First-principles data

| formula | symmetry | method | N(E) within ~0.2 eV of EF [states/eV per atom] | avg. Fermi velocity vF [10⁵ m/s] | direction-averaged ωp [eV] | direction-averaged ρλ [10⁻¹⁶ Ω m²] |
|---|---|---|---|---|---|---|
| orthorhombic Ru₂AlNi | Pmm2 | DFT (r2SCAN) | 0.615 | 3.464 | 4.346 | 11.40 |